[rev-vdW-DF2] cyclo[CCCH2CH2CHCCH2CH]* → CCH2CH2CHCCH2CHC* on Ir(211) (remark: this method missed its lab check): transition-state energy relative to the adsorbed reactant = 0.92 eV
[r²SCAN+rVV10] TiCl4 adsorbed on GaN(10-10), with one F on each top Ga and one H on each top N, coverage 1.01 per nm², reacted: split into TiFCl3 (with F from the surface, on F) and Cl (on Ga), 1 Ti-Cl bond opened (remark: not checked against measurements; other products may be lower): reactive adsorption energy relative to the gas-phase molecule (negative = exothermic) = -1.72 eV